Computed values

Compound  System  Theory  Remark  ¹⁷O quadrupole coupling constant (C_Q) [MHz]
reduced-density amorphous InGaZnO<sub>4</sub> (ρ = 4.75 g cm⁻³)  O atom (bonded to 1 In and 2 Ga at 1.83 to 2.16 Å), defect-free, quenched sample 3  HSE06 on r2SCAN geometries  such values missed their lab check; a learned potential made the glass  6.16